Computed values

Q: What does DFT (r2SCAN) give for interstitial Ar in wurtzite ZnO [P63mc]?
A: The Ar–Zn nearest-neighbour bond length for charge 0 is 2.25 Å.

Q: What does DD-RSH-CAM give for Ar(i) in ZnInGaO4 [R3m]?
A: The Ar–Zn nearest-neighbour bond length for charge +2 is 2.41 Å and the Ar–Zn nearest-neighbour bond length for charge 0 is 2.33 Å.